| Compound | Symmetry | System | experiment | Functional | Remark | Result |
|---|---|---|---|---|---|---|
| D03 Mg<sub>3</sub>Pr | - | - | formation enthalpy = -46.7 kJ/mol | DFT (PBEsol) | doubtful | formation energy -0.05 eV atom⁻¹ |
| IrIn3 | P42/mnm | Ag substituting for In (8-fold site), 1 in 24 | - | vdW-DF-C09 | - | average DOS within approximately ±0.4 eV of the Fermi level 0.337 states/eV per atom |
| tetragonal BaGe<sub>3</sub>Zn | I4mm | Al<sub>Zn</sub> center, site fraction 1/5 | - | r2SCAN meta-GGA | - | a-axis lattice constant 4.764 Å; c lattice constant 9.986 Å; mean dopant–neighbour distance over the 5 closest atoms 2.644 Å; volume change per atom 0.549 % |
| Ag2Te2S | C2/m | (010) surface, 8.5 Å film | - | r2SCAN meta-GGA | - | calculated band gap E<sub>g</sub> 0.00 eV |
| orthorhombic ordered Ga<sub>0.375</sub>Al<sub>0.625</sub>As | Pmm2 | Ge<sub>Ga</sub> center (site 2 of 2), site fraction 1/6 | - | DFT-LDA | - | calculated widest DOS gap near the Fermi level E<sub>F</sub> 0.811 eV; calculated energy of the lowest unoccupied state relative to the highest occupied state 0.000 eV |
| rhombohedral Cd<sub>4</sub>SeTe<sub>6</sub>Zn<sub>3</sub> | R3m | Vac<sub>Cd</sub><sup>0</sup> center (site 1 of 4), 42-atom supercell, elemental reference states | - | HSE06 hybrid DFT | doubtful: it includes the strain energy of another functional's geometry | defect formation enthalpy ΔH<sub>f</sub> 3.17 eV |
| AgCu3Al12 | Fmmm | Au substituting for Cu (next to 4 Ag and 8 Al), 1 in 6 | - | r2SCAN+rVV10 | - | ΔE<sub>sub</sub> -0.26 eV |
| monoclinic Ag<sub>2</sub>S<sub>5</sub>Sr<sub>2</sub>Zr | C2/m | Zr<sub>Sr</sub><sup>0</sup> center, 30-atom simulation cell | - | DD-RSH-CAM+SOC | doubtful | calculated widest DOS gap near the Fermi level E<sub>F</sub> 1.129 eV |
| trigonal C<sub>2</sub>Sn<sub>2</sub>Ta<sub>3</sub>Ti | P3m1 | (11-20) surface, 8.0 Å thick film | - | r2SCAN meta-GGA | - | surface energy σ 2.04 J m⁻² |
| C15 Co<sub>2</sub>Ta | Fd-3m | Ru<sub>Ta</sub> center, site fraction 1/8 | - | MACE-MPA-0 (machine-learned potential) | - | ΔE<sub>sub</sub> 0.12 eV |
| rhombohedral AlAs<sub>4</sub>Cd<sub>4</sub>Ga<sub>3</sub>S<sub>4</sub> | R3m | - | - | DFT (PBEsol) | - | stiffness matrix element C44 24.62 GPa; maximum zone-centre vibrational frequency of the computational cell 403.3 cm^-1; CdGaAsS–CdAlAsS mixing energy (R3m endmembers as reference) 0.710 meV atom⁻¹; isotropic Poisson ratio (VRH) 0.305; polycrystalline P-wave velocity 4.605 km/s; speed of sound (shear waves, polycrystal) 2.437 km/s |
| Sr3Zn3Ga | P-1 | (001) surface, 14.6 Å film | - | DFT (PBEsol) | - | mean nearest-neighbor separation 2.810 Å; distance between the top and bottom atomic planes of the slab 12.86 Å; minimum nearest-neighbour distance 2.532 Å |
| cubic InNi<sub>4</sub>Zr | F-43m | Cd<sub>In</sub> center, site fraction 1/4 | - | mBEEF | - | average DOS within approximately ±0.4 eV of the Fermi level 0.773 states/eV per atom |
| monoclinic Ga<sub>2</sub>InSe<sub>2</sub>Te | Cm | freestanding sheet, 1L | - | rVV10 | - | calculated band gap E<sub>g</sub> 0.99 eV |
| VMoNi12In2 | I4/mmm | - | - | PET-OMat-S (machine-learned potential) | - | formation energy -0.13 eV atom⁻¹ |
| monoclinic C<sub>3</sub>Ti<sub>2</sub>V<sub>2</sub> | C2/m | - | - | r2SCAN meta-GGA | - | average DOS within approximately ±0.2 eV of the Fermi level 0.381 states/eV per atom |